Relaxed structures from a DFT study of the Pd3Si-terminated Fe2P-type Pd2Si(0001) / 7.4 F atoms per nm² / Pd3Si2-terminated Fe2P-type Pd2Si(0001) junction

They can include metastable forms and reference structures, such as a clean host or a free molecule. Learned potentials proposed many of the starting structures, and made any amorphous part.

The stack (F8Pd130Si65), relaxed in r2SCAN under constraints:
203
Lattice="11.2092 0 0 -5.6046 9.7074 0 0 0 39" pbc="T T F"
Si 7.473 0 6.5
Pd 1.868 0.689 6.5
Pd 5.267 1.274 6.5
Pd 9.679 1.274 6.5
Si 1.868 3.236 6.5
Pd 7.473 3.925 6.5
Pd -0.338 4.509 6.5
Pd 4.074 4.509 6.5
Si -3.736 6.472 6.5
Pd 1.868 7.16 6.5
Pd -1.531 7.745 6.5
Pd 5.267 7.745 6.5
Si 0 0 8.251
Si 3.736 0 8.251
Pd 7.473 1.713 8.251
Pd 0.385 2.379 8.251
Pd 3.352 2.379 8.251
Si -1.868 3.236 8.251
Si 5.605 3.236 8.251
Pd 1.868 4.949 8.251
Pd -2.253 5.615 8.251
Pd 5.989 5.615 8.251
Si 0 6.472 8.251
Si 3.736 6.472 8.251
Pd -3.736 8.185 8.251
Pd 0.385 8.851 8.251
Pd 3.352 8.851 8.251
Si 7.473 0 10.001
Pd 1.868 0.689 10.001
Pd 5.267 1.274 10.001
Pd 9.679 1.274 10.001
Si 1.868 3.236 10.001
Pd 7.473 3.925 10.001
Pd -0.338 4.509 10.001
Pd 4.074 4.509 10.001
Si -3.736 6.472 10.001
Pd 1.868 7.16 10.001
Pd -1.531 7.745 10.001
Pd 5.267 7.745 10.001
Si 3.732 0.009 11.621
Pd 7.507 1.719 11.74
Si 5.597 3.254 11.692
Si 0.022 6.458 11.695
Pd -3.7 8.187 11.738
Pd 0.362 8.898 11.742
Si 5.594 9.699 11.681
Pd 3.318 2.348 11.778
Pd 0.381 2.403 11.757
Si -1.856 3.235 11.758
Pd 1.912 4.928 11.783
Pd -2.265 5.588 11.769
Pd 5.979 5.649 11.773
Pd 3.328 8.824 11.757
Si 3.739 6.472 11.882
Si 7.47 0 13.525
Pd 1.704 0.682 13.518
Pd 9.717 1.187 13.5
Pd 5.387 1.442 13.506
Pd 7.382 3.91 13.538
Pd 4.169 4.373 13.533
Pd -0.297 4.568 13.531
Si -3.73 6.493 13.52
Pd 1.702 7.189 13.47
Pd -1.467 7.647 13.474
Pd 5.345 7.893 13.497
Si 1.856 3.238 13.604
Si 3.73 0.047 14.707
Si 9.328 3.228 15.144
Si 5.627 3.249 15.237
Pd 1.96 5.046 15.198
Pd 5.991 5.734 15.232
Si -0.021 6.529 15.202
Pd 3.31 8.754 15.232
Pd 7.594 1.658 15.31
Pd 3.31 2.263 15.28
Pd 0.31 2.417 15.284
Pd -2.254 5.551 15.266
Pd -3.596 8.187 15.289
Pd 0.276 8.977 15.296
Si 5.584 9.705 15.257
Si 3.765 6.469 15.706
Pd 4.31 4.334 16.912
Pd 1.684 7.275 16.938
Pd 7.268 3.944 16.956
Pd 5.371 7.843 16.996
Pd 1.551 0.619 17.057
Pd 9.804 0.952 17.094
Pd 5.486 1.569 17.077
Si -3.681 6.425 17.109
Pd -1.369 7.379 17.14
F 0.383 4.689 17.222
Si 1.914 9.694 17.159
Si -1.826 9.603 17.626
F 1.969 3.125 17.839
F 2.445 5.384 18.385
Si 1.168 4.354 18.637
F -2.034 4.525 18.717
F -0.172 3.06 18.83
Si 5.623 3.293 18.813
Pd 5.965 5.756 18.839
Pd -3.555 8.164 18.799
Pd 0.257 9.038 18.836
Si 5.565 9.593 18.773
Pd 7.717 1.802 18.866
Pd 3.273 8.558 18.872
Pd 3.513 1.757 19.023
F 0.281 5.502 19.404
Si -1.714 3.177 19.565
F 1.722 3.774 20.089
Pd -1.461 7.417 20.511
Pd 1.442 0.728 20.563
Pd 9.768 0.897 20.571
Pd 5.516 7.97 20.634
Si 3.726 0.017 20.674
Si 7.493 0.003 20.665
Pd 5.624 1.551 20.663
Pd 7.126 4.004 20.684
Pd 4.187 4.145 20.684
Si -3.726 6.468 20.671
Pd 1.475 7.361 20.7
F -1.071 3.901 20.881
Si 3.715 6.494 20.916
Si -0.002 0.024 22.364
Pd 3.452 1.816 22.428
Si 5.619 3.196 22.389
Pd 5.729 5.78 22.406
Si -0.069 6.549 22.373
Pd -3.437 8.343 22.395
Pd 3.362 8.534 22.415
Pd -0.109 9.062 22.422
Pd 7.76 1.767 22.459
Pd 0.051 2.48 22.52
Pd 2.224 5.354 22.515
Pd -2.354 5.483 22.465
Si -1.856 3.233 24.019
Si 1.87 3.239 23.964
Pd 4.133 4.092 24.098
Pd 7.116 4.051 24.133
Pd -0.035 4.788 24.1
Pd 5.57 8.003 24.138
Si 3.739 0.033 24.231
Pd 1.499 0.817 24.161
Pd 9.739 0.864 24.207
Pd 5.599 1.545 24.243
Si 3.708 6.479 24.168
Si 7.462 6.481 24.227
Pd -1.472 7.389 24.245
Pd 1.449 7.41 24.189
Si 7.476 0.046 24.261
Si 0.008 0.019 25.911
Pd 3.345 2.038 25.907
Pd 7.829 1.995 25.946
Pd 0.04 2.587 25.908
Si 5.597 3.276 25.908
Pd -2.2 5.182 25.907
Pd 2.191 5.178 25.874
Pd 5.605 5.789 25.889
Si 0.01 6.452 25.906
Pd -3.432 8.426 25.937
Pd 3.404 8.438 25.932
Pd -0.007 9.043 25.97
Si 3.733 0.017 27.663
Si 7.469 0.017 27.663
Pd 1.48 0.873 27.663
Pd 9.722 0.873 27.663
Pd 5.601 1.54 27.663
Si -1.872 3.253 27.663
Si 1.865 3.253 27.663
Pd 4.117 4.109 27.663
Pd 7.084 4.109 27.663
Pd -0.004 4.775 27.663
Si -3.74 6.488 27.663
Si 3.733 6.488 27.663
Pd -1.487 7.345 27.663
Pd 1.48 7.345 27.663
Pd 5.601 8.011 27.663
Si -0.004 0.017 29.414
Pd 3.395 1.979 29.414
Pd 7.807 1.979 29.414
Pd -0.004 2.564 29.414
Si 5.601 3.253 29.414
Pd -2.209 5.215 29.414
Pd 2.202 5.215 29.414
Pd 5.601 5.8 29.414
Si -0.004 6.488 29.414
Pd -3.402 8.451 29.414
Pd 3.395 8.451 29.414
Pd -0.004 9.035 29.414
Si 3.733 0.017 31.164
Si 7.469 0.017 31.164
Pd 1.48 0.873 31.164
Pd 9.722 0.873 31.164
Pd 5.601 1.54 31.164
Si -1.872 3.253 31.164
Si 1.865 3.253 31.164
Pd 4.117 4.109 31.164
Pd 7.084 4.109 31.164
Pd -0.004 4.775 31.164
Si -3.74 6.488 31.164
Si 3.733 6.488 31.164
Pd -1.487 7.345 31.164
Pd 1.48 7.345 31.164
Pd 5.601 8.011 31.164

The stack (F8Pd130Si65), relaxed in r2SCAN under constraints:
203
Lattice="11.2092 0 0 -5.6046 9.7074 0 0 0 39" pbc="T T F"
Si 7.473 0 6.5
Pd 1.868 0.689 6.5
Pd 5.267 1.274 6.5
Pd 9.679 1.274 6.5
Si 1.868 3.236 6.5
Pd 7.473 3.925 6.5
Pd -0.338 4.509 6.5
Pd 4.074 4.509 6.5
Si -3.736 6.472 6.5
Pd 1.868 7.16 6.5
Pd -1.531 7.745 6.5
Pd 5.267 7.745 6.5
Si 0 0 8.251
Si 3.736 0 8.251
Pd 7.473 1.713 8.251
Pd 0.385 2.379 8.251
Pd 3.352 2.379 8.251
Si -1.868 3.236 8.251
Si 5.605 3.236 8.251
Pd 1.868 4.949 8.251
Pd -2.253 5.615 8.251
Pd 5.989 5.615 8.251
Si 0 6.472 8.251
Si 3.736 6.472 8.251
Pd -3.736 8.185 8.251
Pd 0.385 8.851 8.251
Pd 3.352 8.851 8.251
Si 7.473 0 10.001
Pd 1.868 0.689 10.001
Pd 5.267 1.274 10.001
Pd 9.679 1.274 10.001
Si 1.868 3.236 10.001
Pd 7.473 3.925 10.001
Pd -0.338 4.509 10.001
Pd 4.074 4.509 10.001
Si -3.736 6.472 10.001
Pd 1.868 7.16 10.001
Pd -1.531 7.745 10.001
Pd 5.267 7.745 10.001
Pd 7.526 1.723 11.74
Si -1.855 3.242 11.738
Si 5.592 3.234 11.672
Si -0.005 6.479 11.683
Pd -3.685 8.18 11.73
Pd 3.335 8.819 11.744
Pd 0.361 8.912 11.727
Si -5.592 9.705 11.677
Pd 3.297 2.345 11.753
Pd 0.371 2.411 11.755
Pd 1.892 4.931 11.786
Pd -2.269 5.581 11.762
Pd 5.978 5.643 11.77
Si 3.733 0.014 11.915
Si 3.734 6.46 11.939
Pd 5.369 1.448 13.441
Pd 1.666 7.184 13.43
Pd 1.722 0.668 13.487
Pd 9.722 1.154 13.493
Pd 7.387 3.919 13.537
Pd 4.176 4.328 13.48
Si -3.72 6.504 13.511
Pd -1.449 7.653 13.455
Pd 5.353 7.922 13.46
Si 1.853 9.697 13.503
Si 1.85 3.208 13.595
Pd -0.303 4.558 13.553
Si 9.3 3.257 15.109
Pd 3.339 2.246 15.215
Si 5.638 3.204 15.196
Pd 1.991 5.072 15.163
Pd 5.922 5.723 15.188
Si 0.008 6.548 15.164
Pd -3.635 8.189 15.232
Pd 3.276 8.665 15.241
Pd 0.293 9.007 15.245
Si 5.541 9.666 15.189
Pd 7.616 1.639 15.277
Pd 0.27 2.385 15.269
Pd -2.258 5.596 15.264
Si 3.72 6.42 16.006
Si 3.703 0.098 16.064
Pd 7.324 3.925 16.931
Pd 4.372 4.252 16.908
Pd 1.429 0.541 16.971
Pd 5.511 1.527 17.034
Si 7.423 6.405 17.045
Pd 1.537 7.16 17.022
Pd -1.515 7.704 16.951
Pd 5.374 7.839 17.009
Pd 9.785 0.876 17.126
Si 1.915 9.646 17.131
F 0.863 4.103 17.206
F 2.53 2.542 17.953
F -1.124 5.557 17.994
F 2.703 4.82 18.529
Pd 3.608 0.394 18.65
Si 1.519 3.638 18.656
Si 5.738 3.21 18.775
Si -0.069 6.475 18.832
Pd 0.381 8.867 18.843
Si 5.552 9.486 18.821
Pd 7.643 1.616 18.873
F 0.309 2.565 18.851
Pd 6.006 5.66 18.878
Pd -3.622 7.937 18.863
Pd 3.298 8.439 18.925
F -1.685 3.77 19.464
F 0.568 4.944 19.468
F 2.054 3.273 20.202
Pd 1.409 0.683 20.617
Pd 9.735 0.78 20.635
Pd 5.458 1.484 20.558
Pd 4.263 4.11 20.634
Pd 1.479 7.228 20.731
Pd -1.448 7.262 20.654
Pd 5.528 7.901 20.698
Si 1.834 9.63 20.661
Pd 7.077 3.921 20.779
Si 3.724 6.432 20.815
Si 7.5 6.35 20.791
Si 9.326 3.104 20.914
Si -1.936 9.627 20.917
Pd 7.672 1.647 22.389
Si 5.531 3.088 22.406
Pd -2.072 5.032 22.351
Si 0.009 6.366 22.387
Pd -3.452 8.319 22.413
Pd -0.028 8.998 22.439
Si 5.558 9.687 22.407
Pd 3.419 1.796 22.502
Pd -0.146 2.503 22.471
Pd 2.296 5.26 22.52
Pd 5.641 5.718 22.472
Pd 3.362 8.384 22.483
Si 1.871 3.172 24.029
Pd 7.118 3.969 24.11
Pd -1.51 7.245 24.133
Pd 1.435 0.794 24.158
Pd 9.686 0.788 24.235
Si -1.833 3.178 24.242
Pd 4.134 4.013 24.173
Pd 0.033 4.709 24.18
Si 3.711 6.408 24.217
Si 7.443 6.384 24.185
Pd 1.43 7.298 24.219
Pd 5.58 7.943 24.179
Si -1.902 9.641 24.206
Pd 5.591 1.462 24.26
Si 1.84 9.646 24.281
Pd 3.341 1.926 25.932
Pd 0.005 2.494 25.94
Si 5.598 3.192 25.929
Pd -2.22 5.126 25.911
Pd 2.209 5.134 25.934
Pd 5.621 5.712 25.913
Si -0.03 6.404 25.925
Pd -3.406 8.372 25.917
Si 5.601 9.645 25.93
Pd 7.801 1.914 25.966
Pd 3.391 8.344 25.951
Pd -0.079 8.945 25.95
Pd 1.465 0.792 27.681
Pd 9.707 0.792 27.681
Pd 5.586 1.458 27.681
Si 1.85 3.171 27.681
Si 9.323 3.171 27.681
Pd 4.103 4.028 27.681
Pd 7.07 4.028 27.681
Pd -0.018 4.694 27.681
Si 3.718 6.407 27.681
Si 7.455 6.407 27.681
Pd -1.502 7.263 27.681
Pd 1.465 7.263 27.681
Pd 5.586 7.93 27.681
Si -1.886 9.643 27.681
Si 1.85 9.643 27.681
Pd 3.381 1.898 29.431
Pd 7.792 1.898 29.431
Pd -0.018 2.482 29.431
Si 5.586 3.171 29.431
Pd -2.224 5.133 29.431
Pd 2.188 5.133 29.431
Pd 5.586 5.718 29.431
Si -0.018 6.407 29.431
Pd -3.417 8.369 29.431
Pd 3.381 8.369 29.431
Pd -0.018 8.954 29.431
Si 5.586 9.643 29.431
Pd 1.465 0.792 31.182
Pd 9.707 0.792 31.182
Pd 5.586 1.458 31.182
Si 1.85 3.171 31.182
Si 9.323 3.171 31.182
Pd 4.103 4.028 31.182
Pd 7.07 4.028 31.182
Pd -0.018 4.694 31.182
Si 3.718 6.407 31.182
Si 7.455 6.407 31.182
Pd -1.502 7.263 31.182
Pd 1.465 7.263 31.182
Pd 5.586 7.93 31.182
Si -1.886 9.643 31.182
Si 1.85 9.643 31.182

The stack (F8Pd130Si65), relaxed in r2SCAN under constraints:
203
Lattice="11.2092 0 0 -5.6046 9.7074 0 0 0 39" pbc="T T F"
Si 7.473 0 6.5
Pd 1.868 0.689 6.5
Pd 5.267 1.274 6.5
Pd 9.679 1.274 6.5
Si 1.868 3.236 6.5
Pd 7.473 3.925 6.5
Pd -0.338 4.509 6.5
Pd 4.074 4.509 6.5
Si -3.736 6.472 6.5
Pd 1.868 7.16 6.5
Pd -1.531 7.745 6.5
Pd 5.267 7.745 6.5
Si 0 0 8.251
Si 3.736 0 8.251
Pd 7.473 1.713 8.251
Pd 0.385 2.379 8.251
Pd 3.352 2.379 8.251
Si -1.868 3.236 8.251
Si 5.605 3.236 8.251
Pd 1.868 4.949 8.251
Pd -2.253 5.615 8.251
Pd 5.989 5.615 8.251
Si 0 6.472 8.251
Si 3.736 6.472 8.251
Pd -3.736 8.185 8.251
Pd 0.385 8.851 8.251
Pd 3.352 8.851 8.251
Si 7.473 0 10.001
Pd 1.868 0.689 10.001
Pd 5.267 1.274 10.001
Pd 9.679 1.274 10.001
Si 1.868 3.236 10.001
Pd 7.473 3.925 10.001
Pd -0.338 4.509 10.001
Pd 4.074 4.509 10.001
Si -3.736 6.472 10.001
Pd 1.868 7.16 10.001
Pd -1.531 7.745 10.001
Pd 5.267 7.745 10.001
Si 0.007 0.001 11.692
Pd 7.528 1.711 11.728
Si -1.851 3.236 11.736
Si 5.604 3.238 11.696
Pd -2.258 5.588 11.732
Si 0.003 6.482 11.69
Pd -3.701 8.182 11.74
Pd 0.365 8.903 11.728
Pd 0.377 2.412 11.752
Pd 3.311 2.373 11.779
Pd 1.889 4.942 11.775
Pd 5.987 5.635 11.793
Si 3.741 6.462 11.777
Pd 3.345 8.818 11.755
Si 3.731 0.024 11.9
Pd 5.382 1.441 13.435
Si 7.452 0.003 13.508
Pd 1.707 0.657 13.479
Pd 9.715 1.161 13.502
Pd 7.481 3.89 13.507
Pd 4.124 4.429 13.544
Pd -0.315 4.555 13.524
Si -3.647 6.504 13.497
Pd 1.692 7.201 13.463
Pd -1.434 7.647 13.458
Pd 5.335 7.887 13.536
Si 1.844 3.238 13.595
Pd 6.075 5.693 15.146
Pd 3.364 2.217 15.165
Pd 0.29 2.39 15.244
Si 5.646 3.206 15.172
Si 9.308 3.222 15.181
Pd 1.935 5.097 15.196
Si -0.007 6.562 15.179
Si 5.576 9.676 15.218
Pd 7.582 1.655 15.297
Pd -2.23 5.553 15.291
Si 3.839 6.447 15.299
Pd -3.575 8.182 15.257
Pd 3.234 8.72 15.277
Pd 0.279 9.014 15.272
Si 3.721 0.055 16.025
Pd 4.376 4.372 16.785
Pd 1.501 0.568 16.941
Pd 5.332 7.799 16.938
Pd 7.305 3.959 16.978
Pd -1.433 7.544 17.002
Pd 9.794 0.939 17.077
Pd 5.427 1.554 17.058
F 0.558 4.2 17.08
Si 7.428 6.462 17.06
Pd 1.458 7.253 17.127
Si 1.875 9.686 17.164
F 2.528 2.9 17.615
F 2.458 5.179 18.153
Si 1.467 3.844 18.431
Pd 7.643 1.714 18.809
F 0.486 2.589 18.77
Si 5.722 3.331 18.758
Pd -2.459 5.68 18.84
Pd -3.662 8.153 18.824
Si 5.533 9.548 18.76
Pd 5.821 5.773 18.877
Si -0.201 6.725 18.874
Pd 3.312 8.53 18.875
Pd 0.188 9.119 18.892
F 3.133 1.052 19.027
F 0.376 5.086 19.261
F -1.517 3.638 19.383
F 2.142 3.64 19.934
Si 3.679 0.269 20.396
Si 7.446 0.029 20.632
Pd 9.705 0.855 20.617
Pd 5.579 1.64 20.596
Pd 4.239 4.157 20.622
Si 3.726 6.503 20.596
Pd 1.472 7.341 20.609
Pd 1.308 0.787 20.697
Pd 7.11 4.097 20.729
Pd -1.493 7.592 20.7
Pd 5.52 8.003 20.672
Si -3.718 6.521 20.809
Si 9.312 3.196 20.918
Pd -2.02 5.218 22.259
Si 0.065 6.537 22.34
Si 11.127 0.042 22.415
Pd 7.736 1.832 22.399
Pd 3.44 1.855 22.384
Pd -0.156 2.603 22.444
Si 5.556 3.238 22.396
Pd -3.489 8.42 22.444
Pd 0.186 9.134 22.443
Pd 2.341 5.428 22.455
Pd 5.565 5.838 22.452
Pd 3.368 8.412 22.453
Si 1.883 3.29 23.883
Si 3.721 0.059 24.088
Pd 1.451 0.932 24.112
Pd 4.119 4.103 24.139
Pd 7.145 4.138 24.069
Pd 0.056 4.831 24.112
Si -3.743 6.537 24.121
Pd -1.47 7.387 24.076
Si 7.45 0.044 24.25
Pd 9.691 0.889 24.211
Pd 5.604 1.595 24.216
Si -1.821 3.305 24.199
Si 3.722 6.503 24.221
Pd 1.46 7.389 24.238
Pd 5.573 8.056 24.194
Si 0.028 0.078 25.899
Pd 3.375 2.009 25.904
Pd 7.819 2.052 25.922
Pd 0.02 2.625 25.895
Si 5.616 3.312 25.889
Pd 2.214 5.225 25.912
Pd -2.197 5.262 25.866
Pd 5.623 5.822 25.883
Si -0.023 6.514 25.89
Pd -3.366 8.517 25.872
Pd 3.402 8.478 25.941
Pd -0.063 9.076 25.915
Si 3.741 0.06 27.644
Si 7.477 0.06 27.644
Pd 1.488 0.916 27.644
Pd 9.73 0.916 27.644
Pd 5.609 1.582 27.644
Si -1.864 3.296 27.644
Si 1.873 3.296 27.644
Pd 4.126 4.152 27.644
Pd 7.093 4.152 27.644
Pd 0.005 4.818 27.644
Si -3.732 6.531 27.644
Si 3.741 6.531 27.644
Pd -1.479 7.388 27.644
Pd 1.488 7.388 27.644
Pd 5.609 8.054 27.644
Si 0.005 0.06 29.395
Pd 3.403 2.022 29.395
Pd 7.815 2.022 29.395
Pd 0.005 2.607 29.395
Si 5.609 3.296 29.395
Pd -2.201 5.258 29.395
Pd 2.21 5.258 29.395
Pd 5.609 5.843 29.395
Si 0.005 6.531 29.395
Pd -3.394 8.494 29.395
Pd 3.403 8.494 29.395
Pd 0.005 9.078 29.395
Si 3.741 0.06 31.145
Si 7.477 0.06 31.145
Pd 1.488 0.916 31.145
Pd 9.73 0.916 31.145
Pd 5.609 1.582 31.145
Si -1.864 3.296 31.145
Si 1.873 3.296 31.145
Pd 4.126 4.152 31.145
Pd 7.093 4.152 31.145
Pd 0.005 4.818 31.145
Si -3.732 6.531 31.145
Si 3.741 6.531 31.145
Pd -1.479 7.388 31.145
Pd 1.488 7.388 31.145
Pd 5.609 8.054 31.145

The stack (F8Pd130Si65), relaxed in r2SCAN under constraints:
203
Lattice="11.2092 0 0 -5.6046 9.7074 0 0 0 39" pbc="T T F"
Si 7.473 0 6.5
Pd 1.868 0.689 6.5
Pd 5.267 1.274 6.5
Pd 9.679 1.274 6.5
Si 1.868 3.236 6.5
Pd 7.473 3.925 6.5
Pd -0.338 4.509 6.5
Pd 4.074 4.509 6.5
Si -3.736 6.472 6.5
Pd 1.868 7.16 6.5
Pd -1.531 7.745 6.5
Pd 5.267 7.745 6.5
Si 0 0 8.251
Si 3.736 0 8.251
Pd 7.473 1.713 8.251
Pd 0.385 2.379 8.251
Pd 3.352 2.379 8.251
Si -1.868 3.236 8.251
Si 5.605 3.236 8.251
Pd 1.868 4.949 8.251
Pd -2.253 5.615 8.251
Pd 5.989 5.615 8.251
Si 0 6.472 8.251
Si 3.736 6.472 8.251
Pd -3.736 8.185 8.251
Pd 0.385 8.851 8.251
Pd 3.352 8.851 8.251
Si 7.473 0 10.001
Pd 1.868 0.689 10.001
Pd 5.267 1.274 10.001
Pd 9.679 1.274 10.001
Si 1.868 3.236 10.001
Pd 7.473 3.925 10.001
Pd -0.338 4.509 10.001
Pd 4.074 4.509 10.001
Si -3.736 6.472 10.001
Pd 1.868 7.16 10.001
Pd -1.531 7.745 10.001
Pd 5.267 7.745 10.001
Si 3.723 0.012 11.696
Pd 3.321 2.366 11.731
Si 5.599 3.237 11.666
Si 0.014 6.471 11.693
Pd 3.33 8.816 11.731
Pd 0.352 8.912 11.737
Si 5.611 9.693 11.702
Pd 7.486 1.726 11.761
Pd 0.385 2.388 11.785
Si -1.851 3.233 11.773
Pd 1.913 4.922 11.788
Pd -2.25 5.59 11.77
Pd 5.987 5.631 11.757
Pd -3.698 8.175 11.75
Si 3.742 6.456 11.92
Pd 1.678 7.181 13.416
Pd 5.321 7.853 13.443
Pd 1.914 0.696 13.5
Pd 9.695 1.151 13.47
Pd 5.293 1.391 13.525
Pd 4.223 4.296 13.504
Si 7.479 6.451 13.514
Pd -1.467 7.684 13.504
Si 1.875 9.689 13.496
Si 1.892 3.24 13.594
Pd 7.416 3.932 13.553
Pd -0.273 4.583 13.558
Si 9.323 3.253 15.139
Si -1.874 9.7 15.093
Pd 0.285 2.343 15.184
Si 5.663 3.22 15.228
Pd 2.042 5.105 15.156
Si 0.027 6.536 15.212
Pd -3.704 8.163 15.195
Pd 3.318 8.67 15.242
Si 5.543 9.657 15.163
Pd 7.602 1.65 15.266
Pd -2.218 5.6 15.297
Pd 5.932 5.705 15.265
Pd 0.37 8.989 15.257
Pd 3.305 2.3 15.38
Si 3.761 6.421 16.065
Pd 7.366 3.924 16.927
Pd 1.662 7.246 16.95
Pd -1.541 7.819 16.936
Pd 1.461 0.579 17.033
Pd 9.798 0.965 17.047
Si 7.483 0.004 17.148
Pd 5.522 1.571 17.079
F 1.147 3.798 17.141
Pd 4.369 4.201 17.065
Si -3.69 6.503 17.056
Pd 5.407 7.871 17.056
Si 2.313 2.735 17.562
F -1.433 5.146 18.321
Pd 3.547 0.7 18.634
F 0.828 5.802 18.67
Si -0.644 6.506 18.679
F -0.335 2.868 18.782
Pd 6.168 5.665 18.822
Pd 0.257 8.906 18.831
Si 5.534 9.579 18.829
Pd 7.703 1.657 18.876
Si 5.845 3.214 18.857
Pd -3.59 8.082 18.915
Pd 3.233 8.681 18.89
F 2.43 3.275 19.093
F 3.314 5.789 19.268
Si -0.399 3.004 20.376
F -1.723 3.93 20.484
Pd 1.344 0.724 20.636
Pd 5.518 1.424 20.6
F 0.706 4.16 20.604
Pd 5.434 7.829 20.639
Pd 9.779 0.824 20.742
Pd -1.521 7.299 20.698
Si 1.881 9.695 20.684
Pd 4.167 3.886 20.753
Pd 7.055 3.902 20.843
Si 3.587 6.337 20.819
Si 7.389 6.364 20.819
Pd 1.377 7.353 20.825
Si -1.995 9.677 20.833
Si 5.52 3.031 22.449
Pd 5.507 5.663 22.443
Pd -3.475 8.319 22.437
Pd 7.637 1.606 22.523
Pd 2.238 5.256 22.526
Si -0.111 6.437 22.459
Pd 3.329 8.367 22.47
Pd -0.234 9.025 22.548
Si 5.563 9.546 22.467
Pd 3.374 1.711 22.555
Pd -0.014 2.288 22.65
Pd -2.395 5.344 22.571
Si 9.278 3.107 24.036
Si 1.807 3.11 24.108
Pd -0.074 4.664 24.145
Pd 7.025 3.94 24.163
Pd 4.062 3.957 24.206
Si 3.651 6.35 24.236
Pd 1.388 7.274 24.245
Pd 5.538 7.852 24.225
Pd 1.441 0.665 24.314
Pd 9.648 0.694 24.291
Si 7.407 6.345 24.287
Pd -1.536 7.273 24.318
Si 1.796 9.614 24.339
Pd 5.54 1.442 24.362
Si -1.918 9.623 24.383
Pd 3.289 1.909 26.014
Pd 7.791 1.901 26.014
Pd -0.069 2.456 25.965
Si 5.551 3.167 25.998
Pd -2.259 5.037 25.966
Pd 2.124 5.058 25.956
Pd 5.547 5.655 25.982
Si -0.056 6.317 25.98
Pd -3.492 8.263 26.038
Pd 3.344 8.27 26.013
Pd -0.049 8.904 26.048
Si 5.53 9.58 26.001
Pd 1.416 0.737 27.746
Pd 9.658 0.737 27.746
Pd 5.537 1.403 27.746
Si 1.8 3.116 27.746
Si 9.273 3.116 27.746
Pd 4.053 3.973 27.746
Pd 7.02 3.973 27.746
Pd -0.068 4.639 27.746
Si 3.668 6.352 27.746
Si 7.405 6.352 27.746
Pd -1.551 7.209 27.746
Pd 1.416 7.209 27.746
Pd 5.537 7.875 27.746
Si -1.936 9.588 27.746
Si 1.8 9.588 27.746
Pd 3.331 1.843 29.497
Pd 7.742 1.843 29.497
Pd -0.068 2.428 29.497
Si 5.537 3.116 29.497
Pd -2.274 5.079 29.497
Pd 2.138 5.079 29.497
Pd 5.537 5.663 29.497
Si -0.068 6.352 29.497
Pd -3.467 8.315 29.497
Pd 3.331 8.315 29.497
Pd -0.068 8.899 29.497
Si 5.537 9.588 29.497
Pd 1.416 0.737 31.247
Pd 9.658 0.737 31.247
Pd 5.537 1.403 31.247
Si 1.8 3.116 31.247
Si 9.273 3.116 31.247
Pd 4.053 3.973 31.247
Pd 7.02 3.973 31.247
Pd -0.068 4.639 31.247
Si 3.668 6.352 31.247
Si 7.405 6.352 31.247
Pd -1.551 7.209 31.247
Pd 1.416 7.209 31.247
Pd 5.537 7.875 31.247
Si -1.936 9.588 31.247
Si 1.8 9.588 31.247
